Simulation summary

With GGA-PBEsol, we obtain for PbCd3Se2S2 [C2] (+3% shear strain between [001] and [010]) (remark: without LO-TO splitting) a highest zone-center phonon frequency of 285 cm⁻¹.